DFT results

H2 adsorbed on the α-cristobalite SiO2 (101) surface with 2.4 OSiMe3 nm⁻² and 2.4 OH nm⁻², intact molecule, surface coverage 0.61 nm^-2 by HSE06-D3//r²SCAN+rVV10 (remark: not checked against measurements; one of several forms of this termination) -> binding energy to the surface (negative if bound) -0.12 eV